First-principles data

- ZnCeGeO (P4/nmm, tetragonal): DFT-r2SCAN product of resistivity and electron mean free path along the least favourable axis 433 ×10⁻¹⁶ Ω m²